DFT results

compound & case & theory & remark & dissociation energy at 0 K [eV] \\
\hline
gas-phase dissociation Rh(Me-amd)(CO)⁻ → Rh(CO) + Me-amd⁻ & Me-amd: N,N'-dimethylacetamidinato & ωB97M-V//ωB97X-D3(BJ) & not checked against measurements & 2.38 \\
gas-phase dissociation Ni(CO)3(PMe3)⁺ → Ni(CO)3⁺ + PMe3 & - & ωB97M-V//ωB97X-D3(BJ) & not checked against measurements; far from the other functionals; the double hybrid and the other functionals disagree & 2.06 \\
unimolecular decomposition ZrCl2(OH)⁻ → Cl + ZrCl(OH)⁻ in vacuum & - & ωB97M-V//ωB97X-D3(BJ) & not checked against measurements & 5.30 \\
gas-phase dissociation AlMe2(SH)⁺ → AlMe(SH) + CH3⁺ & - & ωB97M-V//ωB97X-D3(BJ) & not checked against measurements & 4.13 \\
gas-phase dissociation CrO2HEt⁺ (rearranged) → CrO2Et⁺ + H & - & ωB97M-V//ωB97X-D3(BJ) & not checked against measurements; unsure, as CCSD(T) disagrees; the double hybrid and the other functionals disagree & 4.50 \\
gas-phase O-loss channel [ReO3]⁺ → [ReO2]⁺ + O & - & ωB97M-V//ωB97X-D3(BJ) & not checked against measurements; a ground state's spin is unsure & 4.96 \\
gas-phase decomposition of the In(SiCl3)Cl2⁻ anion to SiCl3⁻ and neutral InCl2 & - & ωB97M-V//ωB97X-D3(BJ) & not checked against measurements & 1.95 \\
H⁻ formation from gas-phase PH2F⁻ by neutral loss of PHF & - & ωB97M-V//ωB97X-D3(BJ) & not checked against measurements; the ion is at best metastable & 2.10 \\